* K2Pa2USe6 (space group C2/m): r²SCAN+rVV10 sizes of spin moments (with spin-orbit coupling, Pa) 1.12 μB, sizes of spin moments (with spin-orbit coupling, U) 2.49 μB, net spin moment (with spin-orbit coupling) 5.74 μB per formula unit
* PaMnH5 (space group Immm): r2SCAN meta-GGA sizes of spin moments (with spin-orbit coupling, Pa) 0.40 μB, sizes of spin moments (with spin-orbit coupling, Mn) 0.39 μB, net spin moment (with spin-orbit coupling) 0.15 μB per formula unit
* CrPt9Ga2 (space group P4/mmm): r2SCAN meta-GGA sizes of spin moments (with spin-orbit coupling, Cr) 3.06 μB, net spin moment (with spin-orbit coupling) 2.86 μB per formula unit
* LiPuBr3 (space group P2_1/m): r²SCAN+U sizes of spin moments (with spin-orbit coupling, Pu) 5.42 μB, net spin moment (with spin-orbit coupling) 5.87 μB per formula unit